Calculated properties

r2SCAN run on NaPaO3 in Pnma, #62 finished: static relative permittivity = 19.9
r²SCAN+rVV10 run on Zn2(TeO3)Br2 in Pccn finished: static relative permittivity = 8.2
r2SCAN run on KMg(CO3)F in P-6, #174 finished: static relative permittivity = 5.4
r2SCAN run on Al2O3 in Cmc2_1, #36 finished: static relative permittivity = 13.3 [observed: Al2O3 (R-3c): static permittivity = 10 (substrate, at 10 GHz)]
r²SCAN+rVV10 run on Pb2CdO2Cl2 in C2/m, #12 finished: static relative permittivity = 15.1
r2SCAN run on NaAsF6 in Cm, #8 finished: static relative permittivity = 3.4
r²SCAN+rVV10 run on ZnGaTeCl3 in C2/m, #12 finished: static relative permittivity = 6.7
r2SCAN run on Sr2DyNbO6 in P21/c finished: static relative permittivity = 31.7 [observed: Sr(Dy0.5Nb0.5)O3 (alloy, P21/c): static permittivity = 33 (ceramic, at microwave frequency)]
r2SCAN run on Sr(N3)2 in I4/mmm, #139 finished: static relative permittivity = 6.4 [observed: Sr(N3)2 (Fddd): static permittivity = 8.3]
r²SCAN+rVV10 run on Ba2CdCl6 in P-62m, #189 finished: static relative permittivity = 12.2
r2SCAN run on Rb2Li2ZrTe4 in C2/m finished: static relative permittivity = 31.4
PBEsol run on CoP2 in P21/c finished: static relative permittivity = 33.5